Calculated properties

| compound | symmetry | functional | calculated E_gap [eV] |
|---|---|---|---|
| MgAuZn2 | P4/mmm | HISS | 0.00 |
| monoclinic CsKPb₂O₃ | C2 | DSH+SOC | 2.63 |